Compound  Symmetry  Method  Orbital moment μ_L of V for spins parallel to the a axis [μB]
VZn6  Fm-3m  r2SCAN + SOC  -0.027